Ta2S [P4/nmm] by optB86b-vdW → energy of formation -0.6 eV/atom